First-principles data

Calculations on a Nb substitutional on Hf (NbHf) in baddeleyite-type HfO2 (charge +1, atom: Hf with 7 O at 2.04 to 2.22 Å, 3.9 Å from the defect) with PBEsol ΔSCF on r²SCAN geometries (remark: such values missed their lab check, which had only other elements; the frozen core may make Hf's shifts 10 to 20% too large) yield a ΔEB(Hf 4f) relative to the perfect crystal of 0.28 eV.
Calculations on a Hf atom (bonded to 5 O at 2.05 to 2.23 Å and 1 Si at 2.75 Å; 2.0 Å from the defect's centre; 1.2 Å into the monoclinic HfO2 from the interface) at an O vacancy (charge -1; spin moment 1 μB; 0.5 Å into the monoclinic HfO2 from the interface) in a stack of m-HfO2(001) on a-SiO2 with PBEsol ΔSCF on HSE06 geometries (remark: atoms' shifts narrowly missed their lab check; one small model of the interface; the mean of any spin-split line; the frozen core made Hf's shifts 21% too large in test molecules) yield a Hf 4f chemical shift relative to the same atom in the absence of the defect of -1.67 eV.